| crystal | case | theory | remark | molecular adsorption energy (negative if bound) [eV] |
|---|---|---|---|---|
| a-Si<sub>3</sub>N<sub>4</sub> with 4.3 NH<sub>2</sub>/nm² and 4.3 NH/nm² | Mo(CO)6 adsorbed on a full inhibitor layer of acetylacetone (enol) (bound by Hacac + NH2* → C5H7O2* + NH3; 3.4 per nm²), less one molecule per cell,, surface cell area 1.16 nm² | ωB97M-V//r2SCAN+rVV10 | not checked against measurements; one patch of a glass that a learned potential made; the slab has a lower form | -0.72 |
| bare Ru(0001) | bis(cyclopentadienyl)ruthenium adsorbed on a full inhibitor layer of aniline (bound by aniline → C6H6N* + ½ H2; 1.9 per nm²), less one molecule per cell,, 1.57 nm² cell | optB88-vdW//r2SCAN+rVV10 | not checked against measurements | -1.96 |
| amorphous HfO2 with 6.7 OH per nm² | bis(ethylcyclopentadienyl)ruthenium adsorbed on a full inhibitor layer of acetic acid (bound by AcOH + OH* → C2H3O2* + H2O; 6.7 per nm²), 1.19 nm² cell | r2SCAN+rVV10 | not checked against measurements; one patch of a glass that a learned potential made | -0.75 |
| amorphous SiO2 with 4.1 OH per nm² | (cyclopentadienyl)tris(dimethylamido)hafnium adsorbed on a full inhibitor layer of 1,2,4-triazole (bound by triazole + OH* → C2H2N3* + H2O; 3.4 per nm²), less one molecule per cell,, 1.45 nm² cell | rev-vdW-DF2//r2SCAN+rVV10 | not checked against measurements; one patch of a glass that a learned potential made; the slab has a lower form | -0.86 |
| bare Cu(111) | H2O adsorbed on a full inhibitor layer of hexafluoroacetylacetone (enol) (bound by Hhfac → C5HO2F6* + ½ H2; 2.7 per nm²), 1.48 nm² cell | rev-vdW-DF2//r2SCAN+rVV10 | r2SCAN+rVV10 missed its lab check on layers' densities and losses; includes a rearrangement of the surface | -0.49 |
| Co(0001) (clean surface) | bis(cyclopentadienyl)cobalt adsorbed on a full inhibitor layer of (dimethylamino)trimethylsilane (bound by SiMe3(NMe2) → SiC5H14N* + ½ H2; 2.0 per nm²), surface cell area 1.47 nm² | rev-vdW-DF2//r2SCAN+rVV10 | not checked against measurements; its electronic state is in doubt | -0.64 |
| W(110) (clean surface) | HfCl4 adsorbed on a full inhibitor layer of tris(dimethylamino)(methyl)silane (bound by SiMe(NMe2)3 → SiC5H15N2* + C2H6N*; 1.3 per nm²), surface cell area 1.48 nm² | rev-vdW-DF2//r2SCAN+rVV10 | not checked against measurements | -0.40 |
| TiN (100), bare | MoCl5 adsorbed on a full inhibitor layer of pyridine (bound by pyridine → C5H4N* + ½ H2; 4.5 per nm²), surface cell area 1.78 nm² | optB88-vdW//r2SCAN+rVV10 | not checked against measurements; its electronic state is in doubt; the adsorbed precursor is ionized, so this holds only at about one per cell | -2.24 |
| OH-terminated amorphous Al<sub>2</sub>O<sub>3</sub> (7.2 OH nm⁻²) | trimethylgallium adsorbed on a full inhibitor layer of aniline (bound by aniline + OH* → C6H6N* + H2O; 4.5 per nm²), surface cell area 1.11 nm² | rev-vdW-DF2//r2SCAN+rVV10 | not checked against measurements; one patch of a glass that a learned potential made; the slab has a lower form | -0.35 |